DFT results

According to DFT-r2SCAN, a titanium-for-scandium substitution (next to 2 Hf, 9 Sc and 1 Zr) in Sc8Hf2Zr in P-1, #2 (1/24 substitution) has a lattice constant a of 4.542 Å, a lattice constant b of 7.216 Å, a lattice constant c of 8.596 Å, a mean distance from the doped site to its 12 nearest neighbours of 3.190 Å and a change in volume per atom of -1.044 %.
According to MS-B86bl, an isolated sheet of HfPtS4 in C2/m, #12 (layer count 2) has a theoretical band gap of 1.40 eV.
According to DFT-r2SCAN, a neutral titanium vacancy in ZrTi2In5 in I4/mmm, #139 (32-atom supercell) has a mean outward shift of the defect site's first shell of neighbours of -0.025 Å and a largest shift of a host atom of 0.106 Å.
According to DFT-r2SCAN, an indium-for-thallium substitution (site 2 of 2) in NaTl3Cu4Te2O12 in C2/m, #12 (1/6 substitution) (remark: not the ground state) has a lattice constant a of 13.06 Å, a lattice constant b of 9.385 Å, a lattice constant c of 5.238 Å, a mean distance from the doped site to its 6 nearest neighbours of 2.674 Å and a change in volume per atom of 0.157 %.
At the PET-MAD-S 1.6 (machine-learned potential) level, the (100) D023 MgAg3 surface (10.2-Å-thick slab) shows a surface energy of 1.04 J/m2.
At the TM level, substitutional tin in bcc vanadium (1/32 substitution) (remark: doubtful: it includes the strain energy of another functional's geometry) shows a substitution energy of -0.78 eV.
At the DFT-PBEsol level, Ca2BiSbO7 in Imma shows an electron effective mass of 0.29 m_e.
According to SevenNet-0 (machine-learned potential), a neutral zinc-on-magnesium antisite defect in Mg2ZnIn8 in P4/mmm, #123 (33-atom cell, chemical potentials of the pure elements) has a formation energy of 0.47 eV.